tetragonal CsKH$_{2}$F$_{4}$ (100) surface (No. 97), slab thickness = 5.9 Å / HSE06@PBE (remark: doubtful: the cells may differ in a second way, such as a distortion that only some of them made, so their differences needn't come from the stated change) / E$_{vac}$ − E$_{VBM}$ 9.54 eV
rhombohedral Al$_{2}$NP (11$\bar{2}$0) surface (No. 160), slab thickness = 5.2 Å / DFT (PBEsol) / E$_{vac}$ − E$_{VBM}$ 5.22 eV
orthorhombic SnSiO$_{4}$ (110) surface (No. 20), slab thickness = 15.3 Å / r2SCAN+D3(BJ) / E$_{vac}$ − E$_{VBM}$ 8.71 eV
orthorhombic GeSi$_{3}$O$_{8}$ (010) surface (No. 65), slab thickness = 9.1 Å / PBEsol+D3(BJ) / E$_{vac}$ − E$_{VBM}$ 7.54 eV
tetragonal hafnia (100) surface, slab thickness = 14.4 Å / DFT (PBE) / E$_{vac}$ − E$_{VBM}$ 5.73 eV
rhombohedral CdZnO$_{2}$ (11$\bar{2}$0) surface (No. 160), slab thickness = 10.1 Å / DFT (PBEsol) / E$_{vac}$ − E$_{VBM}$ 5.72 eV
orthorhombic GeSiO$_{4}$ (100) surface (No. 65), slab thickness = 12.1 Å / DFT (PBE) / E$_{vac}$ − E$_{VBM}$ 8.02 eV
zinc-blende SiGe (110) surface, 15.7 Å layer with hydrogen surface passivation / LAK / E$_{vac}$ − E$_{VBM}$ 4.70 eV
In3PAs2 (Imm2), (010) surface, 6.4 Å film / PW91 / E$_{vac}$ − E$_{VBM}$ 4.96 eV
rhombohedral Hg$_{4}$ZnS$_{5}$ (11$\bar{2}$0) surface (No. 160), slab thickness = 6.2 Å / HSE06+D4 / E$_{vac}$ − E$_{VBM}$ 6.28 eV
Pb$_{3}$Bi$_{5}$SbTe$_{12}$, sheet / DFT (r2SCAN) / E$_{vac}$ − E$_{VBM}$ 5.55 eV
Sb$_{4}$Te$_{5}$Se, sheet / HSE06@PBE (remark: doubtful) / E$_{vac}$ − E$_{VBM}$ 5.14 eV
GaAlNP (P3m1), (11-20) surface, 8.6 Å film / WC / E$_{vac}$ − E$_{VBM}$ 4.97 eV
orthorhombic Ga$_{3}$PAs$_{2}$ (010) surface (No. 44), slab thickness = 17.8 Å / DFT (PBEsol) / E$_{vac}$ − E$_{VBM}$ 4.98 eV
CdP2SnS6 (R-3), sheet, 1 layer / PBE+D2 / E$_{vac}$ − E$_{VBM}$ 5.71 eV
Al2PAs (R3m), (11-20) surface, 7.9 Å film / DFT (LDA) / E$_{vac}$ − E$_{VBM}$ 5.63 eV
tetragonal ThOSe (thorium oxyselenide) (No. 129), (100) face, slab thickness = 8.0 Å / hybrid DFT (HSE06) / E$_{vac}$ − E$_{VBM}$ 5.10 eV
cubic TiCoBi (110) surface (No. 216), slab thickness = 10.5 Å / DFT (r2SCAN) / E$_{vac}$ − E$_{VBM}$ 4.27 eV
monoclinic Li$_{3}$AlGa$_{2}$S$_{3}$Se$_{3}$ (010) surface (No. 8), slab thickness = 16.5 Å / HSE06@PBE / E$_{vac}$ − E$_{VBM}$ 6.02 eV
Ga6Se3Te2S, neutral Te-on-Se antisite (site 1 of 2) in a sheet, 36-atom cell / DFT (PBEsol) (remark: doubtful) / E$_{vac}$ − E$_{VBM}$ 5.77 eV
tetragonal Sr$_{2}$TiSnO$_{6}$ (100) surface (No. 87), slab thickness = 11.2 Å / DFT (PBE) / E$_{vac}$ − E$_{VBM}$ 6.36 eV
trigonal BaHfS$_{3}$ (barium hafnium sulfide) (No. 156), (11$\bar{2}$0) face, slab thickness = 4.4 Å / DFT (PBEsol) / E$_{vac}$ − E$_{VBM}$ 5.40 eV
In3AsSb2 (Imm2), (100) surface, 6.9 Å film / DFT (PBE) / E$_{vac}$ − E$_{VBM}$ 4.70 eV
gamma-indium monoselenide (No. 160), sheet, 2 monolayers / rev-vdW-DF2 / E$_{vac}$ − E$_{VBM}$ 5.81 eV